Simulation summary

* Ga₅P₄Sb (space group Imm2), (100)-oriented surface, 4.0 Å film: DFT-PBE conduction band minimum below the vacuum level 3.70 eV
* Sn₂SiGe₃ (space group P3m1), neutral Sn-site vacancy (site 2 of 2), 24-atom cell, from the pure elements: DFT (r2SCAN) energy of formation 2.68 eV